{"formula": "SiHCl2 adsorbed on a silicon-terminated Mo3Si(110) slab precovered with 7.4 bromine atoms per nm²", "case": "1.35 nm² surface supercell", "xc": "RPBE//rev-vdW-DF2", "remark": "the same calculation in rev-vdW-DF2 missed its lab check on clean surfaces; an adsorbed state may be short-lived", "formation energy (against HCl(g), SiH4(g) and H2(g)) [eV]": 0.70, "change in adsorption energy from the clean surface (positive if weaker) [eV]": 2.72}
{"formula": "hydroxylated hexagonal La2O3(0001) with a surface OH concentration of 10.0 × 10¹⁴ cm⁻²", "case": "Xe atom (no bond to the surface) of reacted XeF2 (split into Xe (with no bond to the surface) and 2 × F (on La)), coverage 0.83 × 10¹⁴ cm⁻²", "xc": "HSE06 ΔSCF on r2SCAN+rVV10 geometries", "remark": "its lab check passed, but had no case like this; one of several forms of this termination; the surface is metastable, as it has a lower form; other products may be lower; a little less sure, as it converged slowly", "core-level Xe 3d5/2 binding energy (from the vacuum level of the adsorbate-free surface, calibrated to one measured line) [eV]": 674.64}
{"formula": "reaction H2* → 2 H* on Si-terminated PtSi(011) (axes b < a < c) precovered with 12.7 Pt per nm²", "case": "1.58 nm² surface supercell", "xc": "harmonic transition-state theory on r2SCAN+rVV10//rev-vdW-DF2", "remark": "the same calculation in rev-vdW-DF2 missed its lab check on clean surfaces' barriers; the surface itself rearranges; the layer rearranges into a lower form than its reference; it may split as it lands; the layer has a lower arrangement that the search missed; counts from the reactant's rearranged layer; the layer is metastable", "log10 of the forward rate constant in s⁻¹ (200 °C)": 13.0, "log10 of the forward rate constant in s⁻¹ (300 °C)": 13.1, "log10 of the forward rate constant in s⁻¹ (400 °C)": 13.1}
{"formula": "[Hf(HPO4)2(OH)(H2O)2]⁻ in aqueous solution", "case": "pentagonal bipyramidal, singlet, ligand bound by 4 phosphoryl O, protonated at phosphoryl O ×2; ligand, in any protonation state: phosphate", "xc": "ωB97M-V/SMD//B3LYP-D4 with no outer waters", "intrinsic atomic orbital charge on Hf [e]": 1.68, "mean intrinsic atomic orbital charge per HPO4 ligand [e]": -1.32, "mean intrinsic atomic orbital charge per water ligand [e]": 0.20, "intrinsic atomic orbital charge on the hydroxide ligand [e]": -0.44, "intrinsic atomic orbital charge on the most positive H [e]": 0.443}
{"formula": "C2 on the Al/Cu-terminated (101) facet of the θ phase of CuAl2", "xc": "RPBE//rev-vdW-DF2", "remark": "the same calculation in rev-vdW-DF2 missed its lab check; the surface itself rearranges", "formation energy (against CH4(g) and H2(g)) [eV]": 4.92}
{"formula": "complex of Pt(CH3)3F3 with Al(CH3)2F formed when Pt(CH3)2F4 and Al(CH3)3 exchange ligands in the gas phase", "case": "singlet state", "xc": "ωB97X-D3(BJ)", "Al-F distance (bond that the reaction forms) [Å]": 1.80, "Al-F Mayer bond order (bond that the reaction forms)": 0.64}
{"formula": "gas-phase dissociation Zr(OMe)4(NCMe)⁺ → Zr(OMe)3(NCMe) + OCH3⁺ (rearranged)", "case": "NCMe: acetonitrile", "xc": "ωB97M-V//ωB97X-D3(BJ)", "remark": "not checked against measurements", "dissociation energy at 0 K [eV]": 3.49}
{"formula": "reaction Zr(cyclo[C(CH2)CHCHCHCH])(CH3O)(MeCp)(CH3)* → Zr(CH3O)(MeCp)(CH3)* + cyclo[C(CH2)CHCHCHCH]* on Si-terminated ZrSi2(021) (axes c < a < b)", "xc": "rev-vdW-DF2", "Zr-C distance in the transition state (breaking bond) [Å]": 2.64, "magnitude of the transition state's imaginary frequency (rigid slab) [cm-1]": 34, "net Bader charge on the adsorbate in the transition state [e]": -0.64, "zero-point correction to the forward barrier [eV]": -0.07}
{"formula": "amorphous In-Ga-Zn oxide (In:Ga:Zn = 3:1:1)", "case": "O atom (neighbours Ga at 1.90 Å (which has 4 O), In at 2.15 Å (5 O), In at 2.32 Å (6 O), In at 2.32 Å (6 O); 2.04 Å from the defect) at an O vacancy (charge +2; the missing O was bonded to 2 In and 1 Ga; nearest metals Ga at 1.8 Å, In at 2.0 Å, In at 2.5 Å, In at 3.4 Å and Zn at 3.5 Å), 1 eV broadening, energy scale calibrated to ZnO's measured peak", "xc": "r2SCAN with a full core hole", "remark": "not checked against measurements; a learned potential made the glass; includes a lasting rearrangement of the glass", "peak cross-section of the O K-edge absorption (1st of 3 peaks) [Mb]": 1.28, "peak cross-section of the O K-edge absorption (2nd of 3 peaks) [Mb]": 0.79, "peak cross-section of the O K-edge absorption (3rd of 3 peaks) [Mb]": 0.35}
{"formula": "a single Pt adatom on Rh(110)", "xc": "r2SCAN+rVV10", "remark": "this method missed its lab check on barriers; the slab's magnetism may be an artefact", "hopping diffusion barrier in the easiest direction [eV]": 0.765, "hopping diffusion barrier in the second easiest direction [eV]": 1.597, "barrier for exchange with a surface atom [eV]": 0.838}
{"formula": "InP", "sg": "F-43m", "case": "ordered alloy formed by replacing 1 out of every 8 P atoms with C, neutral In8P7C supercell, space group F-43m, (111)[11-2] shear, all other stress components relaxed", "xc": "r2SCAN meta-GGA", "strain energy (at 38.5% shear strain) [meV/atom]": 179.7}
{"formula": "SiH3SiH2SiH2 adsorbed on Si-terminated tetragonal WSi2(112) precovered with 9.6 Si per nm²", "case": "1.24 nm² cell", "xc": "r2SCAN+rVV10//rev-vdW-DF2", "remark": "the same calculation in rev-vdW-DF2 missed its lab check on clean surfaces; the surface itself rearranges", "formation energy (against SiH4(g) and H2(g)) [eV]": -1.24, "change in adsorption energy from the clean surface (positive if weaker) [eV]": -0.13}
{"formula": "bare rutile GeO2(110)", "case": "ordered monolayer of the alcohol C4H10O (R-OH → RO* + H*, R = butyl, H* on a surface anion)", "xc": "rev-vdW-DF2", "remark": "not checked against measurements; sensitive to the slab's thickness; a small difference, which magnifies errors; at one density or more, protons moved, so the layer isn't quite the equation's product", "reaction energy per added molecule (on going from 2.80 to 3.74 per nm², negative if favourable) [eV]": -1.5, "reaction energy per added molecule (on going from 3.74 to 4.20 per nm², negative if favourable) [eV]": -0.6}
{"formula": "reactant complex of the gas-phase protolysis NbH3Cp2 + HCOOH → NbH2(HCOO)Cp2 + H2", "case": "singlet state", "xc": "PW6B95-D3(BJ)//ωB97X-D3(BJ)", "remark": "not checked against measurements", "enthalpy at 298 K relative to the separated reactants [kJ/mol]": -36.7}
{"formula": "α-cristobalite SiO2(101) with 4.9 single silanols per nm²", "case": "band of the O-H stretch of weakly hydrogen-bonded OH bonded to Si (the lower in wavenumber of 2 such; one mode per cell) at the reacting site before the step O-H* + Hf(MeCp)2Me(OMe) → O-Hf(MeCp)Me(OMe)* + MeCpH, 1.6 nm² cell", "xc": "rev-vdW-DF2", "remark": "not checked against measurements", "infrared intensity (per cell, field normal to the surface) [km/mol]": 17}
{"formula": "amorphous In-Ga-Zn oxide (In:Ga:Zn = 3:2:1)", "case": "O atom (neighbours Zn at 1.96 Å (which has 4 O), In at 1.99 Å (4 O), In at 2.07 Å (5 O)), defect-free, quenched sample 2, 1 eV broadening, energy scale calibrated to ZnO's measured peak", "xc": "r2SCAN with a full core hole", "remark": "such values missed their lab check; a learned potential made the glass", "onset of the O K-edge absorption (where the cross-section reaches 0.25 Mb) [eV]": 531.01, "centroid of the O K-edge absorption (over 528 to 548 eV) [eV]": 538.29, "peak energy of the O K-edge absorption (1st of 3 peaks) [eV]": 532.6, "peak energy of the O K-edge absorption (2nd of 3 peaks) [eV]": 535.1, "peak energy of the O K-edge absorption (3rd of 3 peaks) [eV]": 542.6}
{"formula": "SiH(CH3)3 on Cp-precovered Mo(110) (2.3 Cp/nm²)", "case": "1.75 nm² surface supercell", "xc": "r2SCAN+rVV10//rev-vdW-DF2", "remark": "the same calculation in rev-vdW-DF2 missed its lab check on clean surfaces; an adsorbed state may be short-lived", "adsorption energy (negative if bound) [eV]": -0.76}
{"formula": "non-crystalline Ga2O3", "case": "reaction Ga-O + HF → Ga-F + H-O of one molecule with one Ga-O bond, scissile bond of 1.78 Å chosen to give a low-energy product, attacked Ga center 4-fold coordinated by O, departing O 2-fold by Ga with a bond angle of 140°", "xc": "r2SCAN+rVV10", "remark": "a learned potential made the glass", "calculated gap of the cell at Γ (before the molecule comes) [eV]": 2.40}
{"formula": "substitutional Cl at the O site in amorphous InGaZnO4 quenched at 270 K/ps", "case": "site-averaged, E_F at the CBM, relative to ½Cl2 and ½O2", "xc": "HISS", "remark": "a learned potential made the glass; not checked against measurements", "formation energy (charge +1) [eV]": 2.34}
{"formula": "amorphous Ga-Zn oxide (Ga:Zn = 5:1)", "case": "O atom (bonded to 3 Ga at 1.86 to 1.91 Å) (the higher in coupling of 2 such), defect-free, quenched sample 3", "xc": "HSE06 on r2SCAN geometries", "remark": "such values missed their lab check; a learned potential made the glass", "quadrupole coupling C_Q of ¹⁷O [MHz]": 6.52}
{"formula": "4H-SiC", "case": "interstitial fluorine atom paired with a vanadium dopant on a silicon site, lowest-energy configuration for each charge state", "xc": "HSE06 hybrid DFT", "remark": "not checked against measurements", "relaxation volume (charge -1, Fermi level at the valence band top) [Å³]": 12.2, "relaxation volume (charge -1, Fermi level at the conduction band bottom) [Å³]": 11.9, "slope of the formation energy with tensile biaxial strain in the (001) plane (charge -1, Fermi level at the valence band top) [meV/%]": -293, "slope of the formation energy with tensile strain under uniaxial stress along [100] (charge -1, Fermi level at the valence band top, minimum over orientations) [meV/%]": -126, "slope of the formation energy with tensile strain under uniaxial stress along [100] (charge -1, Fermi level at the valence band top, maximum over orientations) [meV/%]": -96}
{"formula": "gaseous TaCl4I", "case": "name: tetrachloroiodotantalum", "xc": "G0W0@ωB97X-D3(BJ)//ωB97X-D3(BJ)", "remark": "not checked against measurements", "binding energy of occupied level 7 (counted from the highest, with levels of like energy grouped) [eV]": 12.9, "binding energy of occupied level 8 (counted from the highest, with levels of like energy grouped) [eV]": 13.3, "binding energy of occupied level 9 (counted from the highest, with levels of like energy grouped) [eV]": 13.6, "binding energy of occupied level 10 (counted from the highest, with levels of like energy grouped) [eV]": 14.0, "binding energy of occupied level 11 (counted from the highest, with levels of like energy grouped) [eV]": 14.0, "binding energy of occupied level 12 (counted from the highest, with levels of like energy grouped) [eV]": 14.4}
{"formula": "indium gallium oxide (amorphous, 2 In per 1 Ga)", "case": "O atom (bonded to 2 In and 1 Ga; 3.49 Å from the defect) at an O vacancy (charge 0; the missing O was bonded to 4 In; nearest metals In at 1.8 Å, In at 2.1 Å, In at 2.3 Å, In at 2.7 Å and Ga at 3.7 Å)", "xc": "r2SCAN meta-GGA", "remark": "not checked against measurements; a learned potential made the glass; with the core hole its sign may differ", "initial-state O 1s binding-energy shift (relative to its element's mean in the defect-free film) [eV]": 0.09, "initial-state O 1s binding-energy shift (relative to the same atom without the defect) [eV]": 0.17}
{"formula": "single oxygen vacancy near the interface between (100)-oriented orthorhombic HfO2 and the amorphous Al2O3 beneath it", "case": "0.7 Å into the amorphous Al2O3 from interface 1, total charge +1, reaction: H in the O vacancy → the vacancy + H on a nearby anion", "xc": "HISS", "remark": "one path at one site in one model; an end point may not be fully relaxed; not checked against measurements", "forward barrier [eV]": 3.79}